Task: estimate the PBEsol on r2SCAN geometries result for vacancy-mediated migration of K in titanium diboride (space group P6/mmm) (Ti-site substitutional–vacancy pair, vacancy also on the Ti site) (remark: not checked against measurements; activation energies built on it missed their lab check).
Answer: migration energy in the (001) plane 5.24 eV, upper bound on the barrier to 3D long-range migration, Em 8.09 eV and energy of the highest solute–vacancy exchange transition state above the lowest-energy solute–vacancy pair 1.43 eV

Task: estimate the HSE06 result for migration of the Zn interstitial in tetragonal germania (path: the lowest for long-range travel along one line, charge +2) (remark: not checked against measurements).
Answer: migration barrier 0.05 eV, volume of migration, defined as +∂Em/∂p 0.2 Å^3, ∂Em/∂ε_biax in the (001) plane, tensile strain positive -2 meV/% and dE_m/dε (uniaxial stress ∥ [100], tensile ε > 0) -1 meV/%

Q: What does PBEsol give for diffusion of the pair of substitutional Mg and a vacancy on Cu sites in bulk θ-CuAl2 (remark: not checked against measurements; the defect's lowest form includes an antisite, and might come apart; a path might leave an antisite behind)?
A: The migration energy is 1.01 eV.

Task: estimate the RPBE on r2SCAN geometries result for migration of the Cd interstitial in Ta2AlC (space group P63/mmc) (remark: not checked against measurements).
Answer: migration energy in the (001) plane 0.22 eV, upper bound on the barrier to 3D long-range migration, Em 10.84 eV and dissolution energy of Cd at the rate-limiting saddle point (reference: bulk cadmium) 3.40 eV

Q: What does PBEsol on r2SCAN geometries give for vacancy-mediated migration of Ir in tungsten semicarbide (space group P-31m) (W-site substitutional–vacancy pair, vacancy also on the W site) (remark: not checked against measurements; activation energies built on it missed their lab check)?
A: The migration barrier Em (∥ [001]) is 2.94 eV, the upper bound on the barrier to 3D long-range migration, Em is 3.17 eV and the energy of the highest solute–vacancy exchange transition state above the lowest-energy solute–vacancy pair is 2.18 eV.

Q: What does PBEsol on r2SCAN geometries give for vacancy-mediated migration of Co in hafnium monocarbide (space group Fm-3m) (Hf-site substitutional–vacancy pair, vacancy also on the Hf site) (remark: not checked against measurements; a lower path may be missing; activation energies built on it missed their lab check)?
A: The migration energy for three-dimensional diffusion is 4.05 eV and the energy of the highest solute–vacancy exchange transition state above the lowest-energy solute–vacancy pair is 3.33 eV.

Task: estimate the optB86b-vdW on r2SCAN geometries result for Ge migration by the interstitial mechanism in Ti2CN (space group I41/amd) (an ordered alloy) (remark: not checked against measurements).
Answer: migration barrier Em (∥ [100]) 2.12 eV, migration energy in the (001) plane 3.00 eV, migration energy for three-dimensional diffusion 3.14 eV, dissolution energy of Ge at the rate-limiting saddle point (reference: bulk germanium) 10.70 eV, true interstitial energy above the ground-state configuration on a host lattice site 1.40 eV and activation energy for migration as a true interstitial, with no stop on a host atom's site 0.72 eV

Q: What does RPBE on r2SCAN geometries give for vacancy-mediated migration of Au in platinum dialuminide (space group Fm-3m) (Al-site substitutional–vacancy pair, vacancy also on the Al site) (remark: not checked against measurements; an upper bound; activation energies built on it missed their lab check)?
A: The migration energy for three-dimensional diffusion is 0.83 eV and the energy of the highest solute–vacancy exchange transition state above the lowest-energy solute–vacancy pair is 0.55 eV.

Task: estimate the RPBE on r2SCAN geometries result for vacancy-mediated migration of Hf in titanium monocarbide (space group Fm-3m) (Ti-site substitutional–vacancy pair, vacancy also on the Ti site) (remark: not checked against measurements; a lower path may be missing; activation energies built on it missed their lab check).
Answer: migration energy for three-dimensional diffusion 5.80 eV and energy of the highest solute–vacancy exchange transition state above the lowest-energy solute–vacancy pair 5.62 eV

Q: What does RPBE give for diffusion of W-site Ga via W vacancies in bcc tungsten (path: the lowest for long-range travel)?
A: The migration barrier is 2.00 eV.

Task: estimate the r²SCAN result for diffusion of the pair of substitutional Cl and a vacancy on Si sites along the (103)[010] symmetric tilt grain boundary in C11b WSi2 (remark: not checked against measurements).
Answer: ΔEm ([010]) 2.70 eV, ΔEm ([-301]) 3.13 eV, minimum migration barrier over directions, relative to the bulk value 1.14 eV and migration barrier in the easiest direction minus the bulk's, plus the segregation energy -0.50 eV

Q: What does HSE06 give for migration of the Cr interstitial in zinc-blende gallium(III) phosphide (path: the lowest for long-range travel, charge +1) (remark: not checked against measurements)?
A: The migration barrier is 0.73 eV, the volume of migration, defined as +∂Em/∂p is 5.1 Å^3, the ∂Em/∂ε_biax in the (001) plane, tensile strain positive is -32 meV/%, the minimum strain derivative of the migration barrier over orientations, uniaxial stress along [110] (tensile strain positive) is -31 meV/% and the maximum strain derivative of the migration barrier over orientations, uniaxial stress along [110] (tensile strain positive) is 0 meV/%.

Task: estimate the r²SCAN result for diffusion of the pair of substitutional Zn and a vacancy on Al sites in bulk L12 Al3Sc (remark: not checked against measurements).
Answer: migration energy 1.08 eV

Task: estimate the optB86b-vdW on r2SCAN geometries result for vacancy-mediated migration of Re in ruthenium aluminide (space group Pm-3m) (from substitutional Re on the Ru sublattice plus an Ru vacancy, the most stable pair having Re on an Al site) (remark: not checked against measurements; an upper bound; activation energies built on it missed their lab check).
Answer: migration energy for three-dimensional diffusion 2.17 eV and energy of the highest solute–vacancy exchange transition state above the lowest-energy solute–vacancy pair 2.08 eV

Q: What does PBEsol on r2SCAN geometries give for K migration by the vacancy mechanism in Ru (space group P63/mmc) (on Ru's site, paired with a vacancy of Ru) (remark: not checked against measurements)?
A: The migration energy for three-dimensional diffusion is 2.79 eV, the energy of the highest solute–vacancy exchange transition state above the lowest-energy solute–vacancy pair is 2.79 eV and the solute–vacancy binding energy (positive = attractive) is 1.61 eV.

Task: estimate the r²SCAN result for vacancy-mediated migration of Li in vanadium aluminum carbide (space group P63/mmc) (Al-site substitutional–vacancy pair, vacancy also on the Al site) (remark: not checked against measurements; activation energies built on it missed their lab check).
Answer: migration energy in the (001) plane 0.89 eV and energy of the highest solute–vacancy exchange transition state above the lowest-energy solute–vacancy pair 0.84 eV

Q: What does RPBE on r2SCAN geometries give for vacancy-mediated migration of Pt in niobium trialuminide (space group I4/mmm) (Al-site substitutional–vacancy pair, vacancy also on the Al site) (remark: not checked against measurements; activation energies built on it missed their lab check)?
A: The migration energy for three-dimensional diffusion is 2.00 eV and the energy of the highest solute–vacancy exchange transition state above the lowest-energy solute–vacancy pair is 2.00 eV.

Q: What does optB86b-vdW on r2SCAN geometries give for vacancy-mediated migration of K in OsAl (space group Pm-3m) (Os-site substitutional–vacancy pair, vacancy also on the Os site) (remark: not checked against measurements; an upper bound; activation energies built on it missed their lab check)?
A: The migration energy for three-dimensional diffusion is 3.02 eV and the energy of the highest solute–vacancy exchange transition state above the lowest-energy solute–vacancy pair is 0.33 eV.

Q: What does r²SCAN give for Br migration by the interstitial mechanism in CaF2 (space group Fm-3m) (path: the lowest for long-range travel, charge +1) (remark: not checked against measurements)?
A: The migration barrier is 1.08 eV, the volume of migration, defined as +∂Em/∂p is -4.1 Å^3, the dE_m/dε for in-plane biaxial strain, (001) plane (ε > 0 in tension, min. over orientations) is 29 meV/%, the biaxial strain sensitivity of the activation energy for migration, (001) plane, tension positive, signed maximum over orientations is 40 meV/%, the minimum strain derivative of the migration barrier over orientations, uniaxial stress along [110] (tensile strain positive) is -33 meV/% and the maximum strain derivative of the migration barrier over orientations, uniaxial stress along [110] (tensile strain positive) is 54 meV/%.

Task: estimate the r²SCAN result for diffusion of the pair of substitutional S and a vacancy on Al sites in bulk CsCl-type NiAl (remark: not checked against measurements; the defect's lowest form includes an antisite, and might come apart).
Answer: migration energy 2.32 eV

Task: estimate the PBEsol on r2SCAN geometries result for vacancy-mediated migration of Ga in molybdenum phosphide (space group P-6m2) (Mo-site substitutional–vacancy pair, vacancy also on the Mo site) (remark: not checked against measurements; a structure wasn't relaxed in its final electronic state; activation energies built on it missed their lab check).
Answer: migration energy in the (001) plane 3.72 eV, upper bound on the barrier to 3D long-range migration, Em 5.02 eV and energy of the highest solute–vacancy exchange transition state above the lowest-energy solute–vacancy pair 3.72 eV

Q: What does r²SCAN give for vacancy-mediated migration of Mg in tantalum diboride (space group P6/mmm) (Ta-site substitutional–vacancy pair, vacancy also on the Ta site) (remark: not checked against measurements; the ideal crystal is unstable in this method; a structure wasn't relaxed in its final electronic state; activation energies built on it missed their lab check)?
A: The migration energy in the (001) plane is 6.45 eV, the upper bound on the barrier to 3D long-range migration, Em is 8.65 eV and the energy of the highest solute–vacancy exchange transition state above the lowest-energy solute–vacancy pair is 3.00 eV.

Q: What does RPBE on r2SCAN geometries give for Re migration by the interstitial mechanism in Nb4N3 (space group I4/mmm) (remark: not checked against measurements; a lower path may be missing)?
A: The migration energy in the (001) plane is 2.32 eV, the migration energy for three-dimensional diffusion is 2.75 eV and the dissolution energy of Re at the rate-limiting saddle point (reference: bulk rhenium) is 9.32 eV.

Task: estimate the RPBE on r2SCAN geometries result for vacancy-mediated migration of Nb in Ni2Al3 (space group P-3m1) (Al-site substitutional–vacancy pair, vacancy also on the Al site) (remark: not checked against measurements; a structure wasn't relaxed in its final electronic state; an upper bound; activation energies built on it missed their lab check).
Answer: migration energy in the (001) plane 0.75 eV, upper bound on the barrier to 3D long-range migration, Em 1.07 eV and energy of the highest solute–vacancy exchange transition state above the lowest-energy solute–vacancy pair 0.72 eV